Computed values

Y-Cu-Ga compound YCuGa (P$\bar{6}$m2) by r2SCAN => Y 4d PDOS per atom integrated over occupied states 2.1, E$_{F}$-referenced center of mass of the occupied Y 4d partial DOS -2.32 eV, Cu 3d PDOS per atom integrated over occupied states 9.7, E$_{F}$-referenced center of mass of the occupied Cu 3d partial DOS -3.21 eV, Ga 4s PDOS per atom integrated over occupied states 1.2, E$_{F}$-referenced center of mass of the occupied Ga 4s partial DOS -6.49 eV
NaTl(SO4)2 (C2/m) by r2SCAN => O 2p PDOS per atom integrated over occupied states 4.9, occupied O 2p band center relative to the valence band maximum -2.87 eV
potassium neodymium telluride (KNdTe$_{4}$) (P4/nbm) by r2SCAN+rVV10 => K 3p PDOS per atom integrated over occupied states 6.0, occupied K 3p band center relative to the valence band maximum -14.58 eV, Nd 5d PDOS per atom integrated over occupied states 2.0, Te 5s PDOS per atom integrated over occupied states 1.8, occupied Te 5s band center relative to the valence band maximum -11.34 eV, Te 5p PDOS per atom integrated over occupied states 4.4
silver bismuth fluoride (Ag$_{2}$BiF$_{5}$) (Pnma) by r2SCAN shifted to the HSE06 gap => refractive index n$_{a}$ at 589 nm 1.84, refractive index n$_{b}$ at 589 nm 1.83, index of refraction for c-polarized light (589 nm) 1.84
β-yttrium trialuminide (R$\bar{3}$m) by r2SCAN => unscreened plasma energy of the conduction electrons 4.15 eV, smallest eigenvalue of the unscreened plasma frequency tensor 4.02 eV, lowest plasmon energy 14.85 eV, solar energy absorption of an opaque layer 38 %, light transmittance τ$_{v}$ of a 10 nm layer 14 %, spectral width of the hyperbolic regime 0.00 eV
SbAsTe$_{3}$ (Pnma) by r2SCAN+rVV10 => As 4p PDOS per atom integrated over occupied states 3.0, occupied As 4p band center relative to the valence band maximum -4.11 eV, Te 5s PDOS per atom integrated over occupied states 1.9, occupied Te 5s band center relative to the valence band maximum -11.01 eV, Te 5p PDOS per atom integrated over occupied states 4.2, occupied Te 5p band center relative to the valence band maximum -2.59 eV
K2LiCaBr5 (Cmc21) by r2SCAN + spin-orbit coupling => hole-band spin splitting 0.00 meV, CB spin splitting 0.00 meV
La8SiP3Cl4 (R-3m) by r2SCAN+rVV10 => plasma frequency 3.41 eV, RMS Fermi velocity 5.00 ×10⁵ m/s, product of electrical resistivity ρ and carrier mean free path λ 22.6 ×10⁻¹⁶ Ω m², lowest plasma frequency ω$_{p}$ 2.71 eV, largest intraband plasma frequency 3.72 eV, best-axis ρλ 19.4 ×10⁻¹⁶ Ω m²